When AgBa<sub>2</sub>Sb (Fm-3m) is calculated with LDA, the formation energy from the elements is -0.72 eV/atom.

When Ga4Al2PSb5 (P3m1) is calculated with OFR2, the formation energy from the elements is -0.21 eV/atom.

We ran r²SCAN+SOC on ordered Al<sub>0.25</sub>In<sub>0.75</sub>Se (Pm-3m) and found that its formation energy from the elements is -0.47 eV/atom.

When CuRuP (F-43m) is calculated with SevenNet-l3i5 (machine-learned potential), the formation energy from the elements is -0.19 eV/atom.

When SbAlO<sub>3</sub> (R3m) is calculated with RPA@r²SCAN, the formation energy from the elements is -2.30 eV/atom.

When AlCuNiSr (R3m) is calculated with PBEsol, the formation energy from the elements is -0.28 eV/atom.

We ran r2SCAN on Pb4ZnSe2Te3 (R3m) and found that its formation energy from the elements is -0.50 eV/atom.

When InGa3As3N (Pm) is calculated with PET-OMat-S (machine-learned potential), the formation energy from the elements is -0.22 eV/atom.

When Cu<sub>2</sub>BaO<sub>2</sub> (I4<sub>1</sub>/amd) is calculated with MACE-MPA-0 (machine-learned potential), the formation energy from the elements is -1.43 eV/atom.

We ran MACE-MPA-0 (machine-learned potential) on V<sub>3</sub>Ti<sub>3</sub>C<sub>2</sub>N<sub>4</sub> (P3m1) and found that its formation energy from the elements is -1.17 eV/atom.

When In<sub>2</sub>Cu<sub>2</sub>SO<sub>3</sub> (Cm) is calculated with PBEsol (remark: doubtful: the cells may differ in a second way, such as a distortion that only some of them made, so their differences needn't come from the stated change), the formation energy from the elements is -0.90 eV/atom.

We ran r²SCAN+SOC on PdOsAs (F-43m) and found that its formation energy from the elements is 0.14 eV/atom.